formula  symmetry  case  method  remark  result
amorphous InGaZnO_x (In/Ga/Zn molar ratio 2/1/1)  -  Ga atom (bonded to 4 O; 3.40 Å from the defect) at an O vacancy holding one H (charge +1; as H on metal; the missing O was bonded to 2 In and 2 Zn; nearest metals Zn at 1.8 Å, Zn at 2.0 Å, In at 2.3 Å, In at 2.6 Å and Ga at 3.4 Å)  LAK on r²SCAN geometries  such values missed their lab check; a learned potential made the glass  ⁷¹Ga NMR quadrupolar coupling parameter C_Q -16.2 MHz
the gas-phase ligand exchange TaBr5 + Al(CH3)2Cl → TaBr4Cl + Al(CH3)2Br  -  -  collision-limit rate theory on PBE0-D3(BJ)//ωB97X-D3(BJ)  not checked against measurements; no saddle was found, and the real rate may be far lower  log10 of an upper limit on the rate constant (cm³ molecule⁻¹ s⁻¹) at 100 °C in the high-pressure limit -9.7; log10 of an upper limit on the rate constant (cm³ molecule⁻¹ s⁻¹) at 200 °C in the high-pressure limit -9.7; log10 of an upper limit on the rate constant (cm³ molecule⁻¹ s⁻¹) at 300 °C in the high-pressure limit -9.6; log10 of an upper limit on the rate constant (cm³ molecule⁻¹ s⁻¹) at 400 °C in the high-pressure limit -9.6
gas-phase electron-impact dissociative ionization MoO2HCl + e⁻ → Mo(O)HCl⁺ (rearranged) + O + 2e⁻  -  -  B2GP-PLYP-D3(BJ)//ωB97X-D3(BJ)  not checked against measurements  0 K thermochemical threshold energy 15.32 eV
SiF2I2* on Si-terminated NbSi2(10-12)  -  -  r²SCAN+rVV10//rev-vdW-DF2  the same calculation in rev-vdW-DF2 missed its lab check on binding energies  Gibbs adsorption energy within the harmonic approximation at 200 °C and 10 Pa 0.77 eV; Gibbs adsorption energy within the harmonic approximation at 300 °C and 10 Pa 1.03 eV; Gibbs adsorption energy within the harmonic approximation at 400 °C and 10 Pa 1.28 eV
beta-Si3N4  P63/m  Sb on Si's site, net spin 0 μB at charge -1 and 1 μB at charge -2  HISS  it has rearranged away from the named sites; such values missed their lab check  emission bandwidth at 0 K for hole capture by a center of charge -2 0.58 eV
(100) face of bare copper  -  ordered monolayer of the phosphonic acid C10H6F17O3P (R-PO(OH)2 → RPO3* + H2, R = 1H,1H,2H,2H-perfluorodecyl), 2.25 molecules/nm², 1 per cell  optB88-vdW on rev-vdW-DF2 geometries  not checked against measurements  per-molecule reaction energy ΔEr (from the uncoated surface and gaseous reactant, ΔEr < 0 favorable) -2.39 eV
Mo in place of one Ni atom 5.0 Å below the Ni/Si-terminated NiSi(010) surface  -  axes b < a < c  rev-vdW-DF2  this method missed its lab check on pure metals  formation energy of substitutional Mo on the Ni site, referenced to solid Mo and ferromagnetic solid Ni 1.70 eV
the gas-phase reaction Ti(N(CH3)2)2Cl2 → TiH(N(CH3)2)Cl2 + CH3NCH2  -  -  rev-vdW-DF2//PBE0-D3(BJ)  the same calculation in ωB97M-V missed its lab check on main-group barriers; the saddle lies below the separated products  activation enthalpy ΔH‡ at 298 K, one step 193.2 kJ mol⁻¹
bare Ir(111)  -  Pt atom (in C8H13Pt; bonded to 4 C, and to 3 Ir of the surface) of the adsorbed product of the step Pt(MeCp)Me3 → Pt(MeCp)Me2* + Me*, coverage 0.98 per nm²  r²SCAN+rVV10  the product may have lower forms  Pt-C bond length (min) 2.09 angstrom; longest Pt–C bond length 2.35 angstrom; minimum Pt–Ir bond distance to the substrate 2.57 angstrom; longest Pt–Ir(surf) bond length 2.82 angstrom; Δz above the uppermost heavy atom of the adsorbate-free surface 2.1 angstrom
bare Co(0001)  -  reaction Ru(tmm)(CO)3 → Ru(tmm)(CO)2* + CO* (Ru(tmm)(CO)3 = tricarbonyl(trimethylenemethane)ruthenium) at a full inhibitor layer of aniline (bound by aniline → C6H6N* + ½ H2; 2.0 per nm²), 1.47 nm² cell  optB88-vdW//r²SCAN+rVV10  not checked against measurements; the inhibitors move aside, over an unknown barrier; the top may be a constrained point on the way into the layer  transition-state energy relative to the separated reactants 0.07 eV; transition-state energy difference between the inhibited and uninhibited surfaces (inhibited − uninhibited, each at its best site) 2.29 eV
P42/nmc tetragonal Hf0.5Zr0.5O2 containing 6.25% cerium on the metal sites  -  polar-phase (001) in-plane lattice, ε∥ = -3%, this phase in its lowest-energy epitaxial orientation, single quasirandom Hf15Zr15Ce2O64 supercell  r²SCAN+rVV10  -  mass density ρ 8.411 g/cm3; effective polar-mode frequency 213 cm⁻¹
(101) face of alpha-cristobalite SiO2 carrying 4.9 hydroxyls per square nanometre as single silanols  -  O atom (in BClHO; bonded to H and B; accepting an H bond from O, donating an H bond to O) of the adsorbed product of the step O-BCl2* + H2O → O-BCl(OH)* + HCl (earlier: BCl3 binds at O-H and loses Cl as HCl), adsorption density 0.61 nm⁻²  r²SCAN ΔSCF on r²SCAN+rVV10 geometries  its lab check passed, but had no case like this; the product may have lower forms  binding energy Eb of the oxygen 1s level with respect to the vacuum level of the surface without adsorbates (calibrated to one measured line) 538.77 eV; oxygen 1s core-electron binding energy shift (ΔCEBE) from the same level in the substrate 0.80 eV; initial-state contribution to the substrate-referenced oxygen 1s binding-energy shift 0.32 eV; final-state relaxation term in BE(O 1s) − BE(substrate O 1s) 0.48 eV